Computed values

* SiO2(101) (α-cristobalite, 4.9 single silanols/nm²), gain peak (mostly the antisymmetric C-H stretch of CH3 bonded to N) in the infrared difference spectrum (after less before, reacting groups only, field normal to the surface, 20 cm-1 line width) of the step Hf-O-H* + SiH(NMe2)3 → Hf-O-SiH(NMe2)2* + HNMe2 (earlier: HfCl4 binds at O-H and loses Cl as HCl, then H2O replaces the grafted group's Cl with OH, releasing HCl (three times)), simulation cell of 1.6 nm²: r2SCAN+rVV10 (remark: not checked against measurements; the product may have lower forms) increase in infrared intensity per cell (equivalent single line of the same height) 12 km/mol